Computed values

| crystal | space group | case | method | remark | result |
|---|---|---|---|---|---|
| Li2AuIn | F-43m | r2SCAN structure | PBEsol + Boltzmann transport with a constant mean free path | not checked against measurements | three-axis average of the transverse orbital MR at a field-mean free path product of 100 T nm 0.41 %; three-axis average of the transverse orbital MR at a field-mean free path product of 1000 T nm 16 %; orbital Δρ∥/ρ0 averaged over three axes at Bℓ = 100 T·nm 0.32 %; orbital Δρ∥/ρ0 averaged over three axes at Bℓ = 1000 T·nm 9.6 % |
| amorphous Y2Si2O7 network | - | reaction Y-O + H2O → Y-OH + H-O of one molecule with one Y-O bond, at one 2.31 Å bond picked as typical, with the attacked Y bonded to 7 O, and the leaving O to 1 Si and 2 Y at angles of 87° and 127° to the bond | r²SCAN on r²SCAN+rVV10 geometries | barely checked against measurements; a learned potential made the glass; other bonds change too; probably about 0.2 eV too low, to judge by coupled cluster on molecules; the search is unsure in glasses with a metal; the highest of 2 saddles; the H passes by way of another atom; includes the molecule's move from another atom, where it may react more easily; the attacked bond doesn't fully break | barrier to reaction from the molecule's energetically most favourable state beside the bond 0.76 eV |
| a-InGaZnO4 model prepared by cooling at 270 K/ps | - | O atom (bonded to 2 Ga and 1 Zn; 3.00 Å from the defect) at an O vacancy (charge +2; the missing O was bonded to 1 In, 1 Ga and 1 Zn; nearest metals Zn at 2.1 Å, In at 2.5 Å, Ga at 3.0 Å, Ga at 3.1 Å and Ga at 3.5 Å) | HSE06 on r²SCAN geometries | such values missed their lab check; a learned potential made the glass; the sign means little, as η is near 1 | NQCC C_Q for ¹⁷O 4.99 MHz |
| Ru_3 cluster on the clean α-Al2O3(0001) surface | - | unreacted with the surface | r²SCAN+rVV10 | this method missed its lab check; the flat form isn't level | energy of the heaped or upright form less the flat-lying form 0.23 eV |
| the gas-phase dissociative electron attachment e⁻ + TeO → Te + O⁻ | - | - | r²SCAN-D4//ωB97X-D3(BJ) | not checked against measurements | thermodynamic energy threshold E_thr at 0 K 2.48 eV |
| the reaction RuF2* → RuF* + F* on Al-terminated RuAl(100) | - | - | r²SCAN+rVV10//rev-vdW-DF2 | this method puts whole depositions too far uphill | energy change of the surface reaction, each species adsorbed on its own -0.04 eV |
| SiHOC(CH3)(CHC(CH3)(O)) adsorbed on the Ru(0001) surface | - | - | rev-vdW-DF2 | - | closest O(ads)–Ru(surf) contact 2.05 Å; closest C(ads)–Ru(surf) contact 2.21 Å; closest Si(ads)–Ru(surf) contact 2.36 Å; longest intra-adsorbate C-C bond length 1.52 Å; length of the longest C-O bond within the adsorbed species 1.47 Å; internal O-Si bond length of the adsorbate 1.77 Å |
| BN | F-43m | in shear on (111) along [-1-12], other stresses relaxed | r2SCAN meta-GGA | - | ΔV/V0 at shear strain γ = 21% 1.4 %; ΔV/V0 at shear strain γ = 23.2% 2.1 %; ΔV/V0 at shear strain γ = 24% 2.4 %; ΔV/V0 at shear strain γ = 24.5% 2.6 %; ΔV/V0 at shear strain γ = 24.9% 3.3 % |
| interface of hexagonal close-packed rhenium (0001) with face-centered cubic copper (111) | - | listed from the bottom up, matched at 13:16 surface cells, strained by up to 0.8%, each crystal's close-packed rows turned from the last one's by 14° | PBEsol+SOC + Landauer transport | the same calculation in r2SCAN missed its lab check; an idealized interface | specific resistance 1.69 fΩ m²; mean electron reflectance for upward incidence from the lower Re 63.3 %; mean electron reflection probability for incidence from the upper Cu 65.8 %; specific Landauer conductance (per unit area) 0.3810 ×10¹⁵ S/m² |
| CsCl-type RhY | - | - | r²SCAN + Boltzmann transport with electron-phonon scattering | this method missed its lab check on Hall coefficients for a constant mean free path; may not be converged | ordinary Hall effect (OHE) coefficient at 295 K (weak field, negative for electrons) 0.926 ×10⁻¹⁰ m³/C; μ_Hall (T = 295 K, e-ph scattering only) 17 cm² V⁻¹ s⁻¹ |
| a-In-Ga-O (cation ratio In:Ga = 3:1) | - | In atom (bonded to 6 O; to 5 O without the defect; 3.90 Å from the defect) at an O vacancy (charge 0; the missing O was bonded to 3 In; nearest metals In at 1.7 Å, In at 2.0 Å, In at 2.1 Å, In at 3.7 Å and In at 3.7 Å) | r2SCAN meta-GGA | not checked against measurements; a learned potential made the glass; the structure isn't a minimum in HSE06; it may ionize in a larger cell; with the core hole its sign may differ | initial-state ΔBE(In 1s) vs. the In mean in the defect-free film -0.04 eV; In 1s binding energy shift in the initial-state approximation, relative to the same atom without the defect -0.09 eV |
| pair of neutral Ga atoms in vacuum | - | lowest electronic state found, head-on collision, by centre-of-mass energy | scalar-relativistic r²SCAN | not checked against measurements | closest-approach distance at 1000 eV 0.568 Å; closest-approach distance at 3000 eV 0.3963 Å |
| amorphous Ga-Zn oxide (Ga:Zn = 1:2) | - | O atom (bonded to 2 Ga and 2 Zn at 1.83 to 2.13 Å), defect-free, quenched sample 1 | HSE06 on r²SCAN geometries | such values missed their lab check; a learned potential made the glass | NQCC C_Q for ¹⁷O -2.73 MHz |
| organosilicate glass (SiCOH) with one methyl group to each Si (modelled as Si22C22O33H66) | - | one Ne atom, at one cell's lowest site, centred 2.6 Å from the nearest atom of the undisturbed glass, closest contact Ne to H 2.62 Å, at rest | r²SCAN+rVV10 | the glass is a bond-switching model | harmonic wavenumber ν̃ of the highest-frequency guest mode in a rigid glass matrix 60 cm-1; 2nd highest harmonic frequency from the guest-only partial Hessian 40 cm-1 |
| free pair of neutral helium and lutetium atoms | - | lowest electronic state found, head-on collision, by centre-of-mass energy | scalar-relativistic MP2 | not checked against measurements | closest-approach distance at 3000 eV 0.181 Å |
| HCl adsorbate on Ni-terminated δ-Ni2Si(100) (lattice axes b < a < c) | - | - | rev-vdW-DF2 | some starts fell apart, so it may be short-lived | adsorption-induced change in zero-point energy 0.04 eV; q_Bader(ads) 0.05 e; work function change upon adsorption at one adsorbate per 1.05 nm² -0.55 eV; wavenumber of the stiffest harmonic adsorbate mode 2747 cm-1 |
| amorphous phase of In-Ga-Zn-O with 3:1:2 cation stoichiometry | - | Zn atom (bonded to 4 O; 3.59 Å from the defect) at an O vacancy holding one H (charge -1; as H on metal; the missing O was bonded to 3 In; nearest metals In at 1.5 Å, In at 2.2 Å, Ga at 2.5 Å, In at 2.7 Å and In at 3.5 Å) | r2SCAN meta-GGA | not checked against measurements; a learned potential made the glass; it may ionize in a larger cell; metals trap two of the electrons, and in HSE06 such forms are almost never as stable as charge +1; includes a lasting rearrangement of the glass; without the cell's charged background, about 0.2 eV higher per unit of positive charge; with the core hole its sign may differ | initial-state ΔBE(Zn 1s) vs. the Zn mean in the defect-free film -0.11 eV; Zn 1s binding energy shift in the initial-state approximation, relative to the same atom without the defect 0.05 eV |
| amorphous phase of In-Ga-Zn-O with 2:2:1 cation stoichiometry | - | O atom (bonded to 2 Ga and 1 Zn; 2.63 Å from the defect) at interstitial H (charge +1; as a hydroxyl; nearest metals Ga at 2.3 Å, Ga at 2.4 Å, Ga at 2.6 Å, Zn at 2.7 Å and In at 2.7 Å) | r2SCAN meta-GGA | not checked against measurements; a learned potential made the glass; without the cell's charged background, about 0.2 eV higher per unit of positive charge; with the core hole its sign may differ | initial-state ΔBE(O 1s) vs. the O mean in the defect-free film -0.07 eV; O 1s binding energy shift in the initial-state approximation, relative to the same atom without the defect 0.05 eV |
| the gas-phase dissociative electron attachment e⁻ + InMe2(NiPr2) → InMe(NiPr2)⁻ + CH3 | - | - | PBE0-D3(BJ)//ωB97X-D3(BJ) | not checked against measurements | thermodynamic energy threshold E_thr at 0 K 1.11 eV |
| hydroxylated monoclinic ZrO2(-111), with 4.5 bridging OH per nm² | - | surface O atom (bonded to 3 Zr, and to Hf of the adsorbate; 0.9 Å below the adsorbate-free surface's top heavy atom) beside the adsorbed product of the step O-H* + Hf(NMe2)4 → O-Hf(NMe2)3* + HNMe2, coverage 0.75 per nm² | PBEsol ΔSCF on r²SCAN+rVV10 geometries | its lab check passed, but had no case like this; the product may have lower forms | O 1s core ionization energy (relative to the vacuum level of the surface with no adsorbate, calibrated using one experimental peak) 534.77 eV; O 1s BE shift from the substrate signal -0.06 eV |
| cubic boron arsenide | F-43m | interstitial Ta, charge +1, no free-carrier scattering | PBEsol (partly with r²SCAN force constants) + T-matrix and Boltzmann transport | the same calculation in r2SCAN missed its lab check on dopants that give free carriers; rough, as it's largely extrapolated to long waves; from a small supercell, whose images affect the defect strongly | κL at 300 K with 1 × 10²¹ defects/cm³ 19.6 W m-1 K-1 |
| Zr-for-Hf substitution at the (010)-plane 180° ferroelectric domain wall in o-phase (Pca2_1) HfO2 | - | with the tetragonal pattern reversed and the polar layers in register, which is locally Pbca, charge 0, defect at (0, 0, 0) of the non-polar parent's cell, one defect per 53 Å² of wall, wall moving with oxygen crossing the cation plane | PBEsol on r²SCAN+rVV10 geometries | not checked against measurements | Ea for the wall step through the defect, easier direction 0.806 eV; energy barrier for the domain wall to step through the defect in the harder direction 0.812 eV; overall energy barrier for the domain wall to pass the defect, easier direction 0.812 eV; overall energy barrier for the domain wall to pass the defect, harder direction 0.813 eV; barrier to domain-wall motion in the defect-free reference, same wall area 0.806 eV |
| cyclo[C(CH2CH3)CH2CH2CHCH] adsorbed on Co/Si-terminated CoSi2(110) | - | - | RPBE//rev-vdW-DF2 | the same calculation in rev-vdW-DF2 missed its lab check | formation energy with CH4(g) and H2(g) as reference states 7.53 eV |
| surface reaction CCHCH2CCCHCHC* + O* ⟶ CCHCHCCCH2CC* + OH* on the Ir(211) slab | - | - | r²SCAN+rVV10//rev-vdW-DF2 | the same calculation in rev-vdW-DF2 missed its lab check | reaction barrier referenced to the separately adsorbed reactants 2.03 eV |